Calculated properties

r²SCAN gives V_O with NH added near the interface of o-HfO₂(100) on a-SiO₂ (0.7 Å into the orthorhombic HfO2 from interface 1) (remark: one site in one model; the passivant doesn't stay bonded at the defect; includes a wider rearrangement of the stack; its depth differs with its charge; the same calculation in HSE06 missed its lab check) a transition level above valence band of orthorhombic HfO2 (+6/+4) of 0.22 eV.